Computed values

titanium tin sulfide (TiSn2S6) in P-31m, free-standing 2D crystal, thickness 1 layer; rev-vdW-DF2; calculated minimum vertical band gap 0.602 eV
potassium cadmium arsenide (KCdAs) in P4/nmm; HSE06; calculated minimum vertical band gap 0.832 eV
AgIBr2 in C2/m, (100)-oriented surface, thickness t = 14.7 Å; sX-LDA; calculated minimum vertical band gap 1.194 eV
HfSnGe2O8 in Imm2, (010) surface, 9.9 Å film; HSE06; calculated minimum vertical band gap 3.506 eV
strontium lanthanum gallium oxide (SrLaGaO4) in I4mm, (100)-oriented surface, thickness t = 7.7 Å; HSE12; calculated minimum vertical band gap 4.481 eV
Pb4O2SBr2 in C2/m, (010)-oriented surface, thickness t = 8.1 Å; HISS; calculated minimum vertical band gap 3.161 eV
Cu2CdGeS3Se in Cm, (010)-oriented surface, thickness t = 7.8 Å; PBEsol; calculated minimum vertical band gap 1.361 eV
Pb4SSe3 in P21/m, (001) surface, 12.1 Å film; r2SCAN+rVV10; calculated minimum vertical band gap 1.294 eV